Calculated properties

When the elementary step BH2OC(CH3)(CHC(CH3)(O))(ads) → acac(ads) + BH2(ads) on the Ir(100) surface (acac: acetylacetonate) is calculated with harmonic transition-state theory on optB88-vdW//rev-vdW-DF2 (remark: the same calculation in rev-vdW-DF2 missed its lab check on barriers; a bond is so stretched that an adsorbate may be little more than its pieces; a lower, chelated state may have been missed; the barrier may be far too high, as the path may not begin at the reactant's lowest pose; a reactant or product has no intact minimum; further bonds break past the saddle), the log10 of the forward rate constant in s⁻¹ (200 °C) is -0.5, the log10 of the forward rate constant in s⁻¹ (300 °C) is 2.0 and the log10 of the forward rate constant in s⁻¹ (400 °C) is 3.7.
We ran LAK on r²SCAN geometries on an O atom (bonded to 3 Ga; 2.92 Å from the defect) at interstitial H (charge -1; as H on metal; nearest metals Ga at 1.5 Å, Ga at 2.7 Å, Ga at 2.9 Å, In at 3.2 Å and Ga at 3.3 Å) in a-InGaO (In:Ga = 1:5) (remark: such values missed their lab check; a learned potential made the glass; usually not the lowest form at this charge; includes a lasting rearrangement of the glass) and found that its quadrupole coupling C_Q of ¹⁷O is 6.64 MHz.
When the gas-phase ligand exchange NiCl2 + HN(CH3)2 → Ni(N(CH3)2)Cl + HCl is calculated with ωB97X-D3(BJ), the activation entropy at 298 K and 1 bar (from separated reactants, triplet path) is -140.4 J/(mol K) and the zero-point contribution to the activation enthalpy (from separated reactants, triplet path) is -10.8 kJ/mol.
We ran r²SCAN+rVV10 on the band of the umbrella of CH3 bonded to C (mixed with the wag of CH2 bonded to C and N; 2 modes per cell) at the reacting site before the step O-H* + (O)2Hf(NEtMe)2* → (O)3Hf(NEtMe)* + HNEtMe (earlier: Hf(NEtMe)4 binds at O-H and loses NEtMe as HNEtMe, then the grafted group loses NEtMe as HNEtMe to another O-H) on SiO2 (amorphous, surface OH: 4.1 nm⁻²) (lateral cell size 1.5 nm²) (remark: such values missed their lab check in r2SCAN+rVV10; one small patch, and a learned potential made the glass) and found that its harmonic wavenumber of the band's lowest mode is 1369 cm-1 and its harmonic wavenumber of the band's highest mode is 1392 cm-1.
When the (C_O + Ta_Hf) complex in monoclinic hafnium(IV) oxide [P21/c, monoclinic] (charge 0, spin 1/2, on the O site with 4 Hf at a mean 2.20 Å, about C1 symmetry, nucleus: Hf with 6 O at 2.03 to 2.25 Å and 1 C at 2.34 Å, 2.34 Å from the atom with the most spin) is calculated with r²SCAN on HSE06 geometries (remark: this charge is never the stable one), the net spin on the atom (in its Voronoi cell) is 0.072 electrons.
When thermal atomic layer deposition of Ru on Ru(0001) using Ru(hfac)2(CO)2 followed by H2O (doses: 10 Pa for 2 s then 100 Pa for 10 s, with 5 s purges, hfac: hexafluoroacetylacetonate) is calculated with a mean-field microkinetic model on RPBE//rev-vdW-DF2 (worse than guessing on published processes) (remark: this model missed its lab check; the model has no sink for the precursor's carbon, so any that stays limits growth; no growth of Ru; that may be false, as this functional puts deposition too far uphill), the net Ru growth per cycle (100 °C) is 0.00 atoms/nm², the net Ru growth per cycle (200 °C) is 0.00 atoms/nm², the net Ru growth per cycle (300 °C) is 0.00 atoms/nm² and the net Ru growth per cycle (400 °C) is 0.00 atoms/nm².
We ran rev-vdW-DF2 on the TS for B hopping inward at Ni(100) in its ferromagnetic state (1.8 × 10¹⁴ B atoms/cm², between the preferred adsorption site and the preferred site up to 2.15 Å below the surface) and found that its vibrational frequency of B in the fixed host (lower of two modes across the path) is 511 cm⁻¹ and its vibrational frequency of B in the fixed host (higher of two modes across the path) is 697 cm⁻¹.
We ran LAK on r²SCAN geometries on an O atom (bonded to 4 In and 1 Zn; to 3 In without the defect; 3.55 Å from the defect) at an O vacancy holding one H (charge -1; as H on metal; the missing O was bonded to 2 In and 1 Ga; nearest metals In at 1.6 Å, In at 2.1 Å, Ga at 2.4 Å, Zn at 3.6 Å and In at 3.9 Å) in a-In–Ga–Zn–O with cation ratio In:Ga:Zn = 10:1:1 (remark: such values missed their lab check; a learned potential made the glass; it may ionize in a larger cell; metals trap two of the electrons, and in HSE06 such forms are almost never as stable as charge +1) and found that its quadrupole coupling C_Q of ¹⁷O is 3.76 MHz.